DFT results

R3̄m Bi₂Te₂S(0001)/P2₁/c CaTiSiO₅(100) stack / r²SCAN+rVV10 / interface separation energy: 0.339 J/m² / minimum atom–atom distance between film and substrate: 3.10 angstrom / interface dipole: -0.0344 eV
Fm-3m SrCl2(111) on Cmcm Sr3Sn2O7(100) / r²SCAN+rVV10 with HSE06 band edges / barrier height for holes going from SrCl₂ to Sr₃Sn₂O₇: -1.82 eV / barrier height for electrons going from Sr₃Sn₂O₇ to SrCl₂: 0.693 eV
InₓGa₁₋ₓP (x = 0.625)–GaAs heterointerface on a (001) GaAs substrate / HSE06 with spin–orbit coupling / barrier height for electrons going from In₀.₆₂₅Ga₀.₃₇₅P to GaAs: -0.0395 eV / barrier height for holes going from In₀.₆₂₅Ga₀.₃₇₅P to GaAs: -0.401 eV / calculated energy gap of In₀.₆₂₅Ga₀.₃₇₅P: 1.75 eV / calculated energy gap of GaAs: 1.30 eV
R32 Ni₃S₂(101̄1)/Pnma NiGe(011) stack, lattice match 2 / r²SCAN+rVV10 / interface separation energy: 1.39 J/m² / minimum atom–atom distance between film and substrate: 2.30 angstrom / contact potential difference: -0.0449 eV
Pbcn BiVO₄(010)/P4₂/nmc HfO₂(001) heterojunction / r²SCAN+rVV10 with HSE06 band edges / barrier height for holes going from BiVO₄ to HfO₂: 0.452 eV / barrier height for electrons going from HfO₂ to BiVO₄: -2.30 eV
Fm3̄m Ir(110)/Fd3̄m YIr₂(110) stack, lattice match 3 / r²SCAN+rVV10 / interface separation energy: 5.97 J/m² / minimum atom–atom distance between film and substrate: 2.61 angstrom / contact potential difference: 0.677 eV
monoclinic yttrium niobate, (010) surface / DFT (r2SCAN) / specific surface energy: 0.80 J/m²
BeZnGe2As4 (space group I-42m) / DFT (r2SCAN) / rigidity modulus: 51 GPa / Young's modulus E: 124 GPa